Computed values

optB88-vdW gives triclinic Fe₈Ga₂AlZn (P-1) (remark: doubtful: it includes the strain energy of another functional's geometry) an energy relative to the composition-weighted average of Fe₄GaAl and Fe₄GaZn in their C2/m forms of -1.276 meV per atom.